Computed values

## NiRbO6I (P312, trigonal)
PBEsol results
volume per atom: 15 A^3/atom